gas-phase electron-impact dissociative ionization BH3 + e⁻ → H⁺ + BH2 + 2e⁻ by PBE0-D3(BJ)//ωB97X-D3(BJ) (remark: not checked against measurements) -> thermodynamic energy threshold E_thr at 0 K 17.95 eV